TASK on r2SCAN geometries predicts that rutile GeO2 (P42/mnm) with Mo on 4.17% of the Ge sites (1.5×10²¹ cm⁻³) (periodic array of neutral dopants, at the undoped r2SCAN lattice, no spin-orbit coupling) (remark: not checked against measurements) has a calculated band center of the third-lowest majority-spin impurity band in the gap above the VBM of 2.84 eV, a calculated bottom of the third-lowest majority-spin impurity band in the gap (above the valence band edge) of 2.82 eV, a calculated top of the third-lowest majority-spin impurity band in the gap (above the valence band edge) of 2.86 eV, a band filling of the third-lowest majority-spin defect band in the gap of 0.0 %, a share on Mo of the third-lowest majority-spin impurity band in the gap of 76 % and a share on Mo's neighbors of the third-lowest majority-spin impurity band in the gap of 20 %.